When the (110) face of aluminium antimonide (AlSb) (11.0 Å film) is calculated with PET-MAD-S 1.6+D3(BJ) (machine-learned potential), the surface energy is 0.78 J/m2.
We ran SevenNet-l3i5 (machine-learned potential) on the (100) surface of Mn2FeSn (Ama2) (6.3 Å film) and found that its surface energy is 1.11 J/m2.
We ran SevenNet-0 (machine-learned potential) on the (0001) surface of hcp Y (P63/mmc) (13.9 Å film) and found that its surface energy is 0.55 J/m2.
When SiO2 (quartz, P3121) is measured, the mean surface energy is 0.78 J/m² (powder). We ran PBEsol+D3(BJ) on the (0001) face of quartz (silicon dioxide) (P3_221, No. 154) (9.1 Å film) (remark: doubtful: it includes the strain energy of another functional's geometry) and found that its surface energy is 2.45 J/m2.